DFT results

Formula & Space group & System & Functional & Remark & Result \\
\hline
tetragonal strontium titanate & #140 & O vacancy paired with H at an interstitial site, net charge +1, Cs with pseudo-C2v symmetry & DFT-r2SCAN & the perfect host has unstable modes in r2SCAN; the H fills the vacancy & H–Ti separation averaged over 2 neighbours of the defect's hydrogen atom (70-site supercell, single-k-point sampling) 2.052 Å; net spin magnetic moment 0 μB \\
amorphous In-Zn-O with In:Zn = 2:1 & - & O atom (bonded to 3 In and 1 Zn; to 2 In and 1 Zn without the defect; 2.67 Å from the defect) at interstitial H (charge -1; as H on metal; nearest metals In at 2.0 Å, In at 2.1 Å, In at 2.8 Å, In at 3.0 Å and Zn at 3.0 Å) & DFT-r2SCAN & such values missed their lab check; a learned potential made the glass; usually not the lowest form at this charge; includes a lasting rearrangement of the glass & ¹⁷O C_Q -3.42 MHz; quadrupolar asymmetry 0.83 \\
gaseous Al(CH3O)3 & - & - & ωB97X-D3(BJ) & - & molecular dipole moment 0.01 D \\
Ga vacancy near the interface of coherently strained Al0.25Ga0.75N on GaN(0001) & - & 3.5-Å depth in Al0.25Ga0.75N relative to interface 2, where Al0.25Ga0.75N meets the (000-1) N-face of GaN, 4 bonds to N & HISS & one site in one model; shallow levels aren't counted; the defect moves or rebonds away from this site; includes a wider rearrangement of the stack; a broken-symmetry spin state & equilibrium charge state with E_F = E_VBM of GaN 4 e; favored charge state under n-type-limit conditions, E_F = E_C of GaN -3 e \\